Computed values

Ni2MnGa [I4/mmm], under 15 GPa
functional: GGA-PBEsol
mean Fermi velocity: 3.809 10⁵ m/s
largest spin moment on one atom: 3.073 μB
magnetocrystalline anisotropy (positive for an easy axis): -0.137 meV/atom
magnetocrystalline anisotropy per volume (positive for an easy axis): -2.027 MJ/m³
orbital moment of the most magnetic element: 0.023 μB
experiment: Ni2MnGa (Fm-3m) at ambient pressure: ordered moment 3.05 μB (for Mn, 220 K, powder neutron diffraction); Ni2MnGa (tetragonal martensite) at ambient pressure: magnetic anisotropy constant 0.117 MJ/m³ (single crystal, below 276 K)